Computed values

hexagonal TaTlSe4 (P-6m2, no. 187) by PET-OMat-S (machine-learned potential) (remark: doubtful: it includes the strain energy of another functional's geometry) → formation energy -0.2 eV per atom
tetragonal Na2SbNbO6 (P4/mmm, no. 123) by MACE-MPA-0 (machine-learned potential) → formation energy -2.1 eV per atom
KAg4In6 (P-6m2) by LDA (remark: doubtful: it includes the strain energy of another functional's geometry) → formation energy -0.1 eV per atom
SnPbGe2 (P-4m2) by LDA (remark: doubtful: it includes the strain energy of another functional's geometry) → formation energy 0.2 eV per atom
monoclinic titanium orthosilicate (P2_1/c, no. 14) by r2SCAN → formation energy -3.1 eV per atom
hexagonal In4V3Hf2 (P6_3/mcm, no. 193) by PBE → formation energy 0.1 eV per atom
FeCo2Ni (P4/mmm) by PBE → formation energy 0.0 eV per atom
tetragonal HgCd2SeTe2 (I-4m2, no. 119) by PBEsol+D3 → formation energy -0.3 eV per atom
orthorhombic calcium plumbate (Pbam, no. 55) by PBE → formation energy -2.2 eV per atom
K2Na3NiO4 (Pmn21) by PBE+U → formation energy -1.4 eV per atom
rhombohedral VTaC2 (R-3m, no. 166) by LDA → formation energy -0.6 eV per atom
rhombohedral Ni5TbSb (R-3m, no. 166) by PBE → formation energy -0.4 eV per atom
tetragonal TiHfPb2O6 (P4/mmm, no. 123) by PBEsol → formation energy -2.5 eV per atom
orthorhombic Pt2FeMo (Pmmm, no. 47) by PBEsol → formation energy -0.3 eV per atom
hexagonal ordered Ta0.75Nb0.25C (P-6m2, no. 187) by MACE-MPA-0 (machine-learned potential) → formation energy -0.5 eV per atom
trigonal VInC2 (P3m1, no. 156), ordered P3m1 structure with 10% unlike-atom pairs by SevenNet-l3i5 (machine-learned potential) (remark: doubtful: a label or description may not fit the structure that was computed) → formation energy 0.6 eV per atom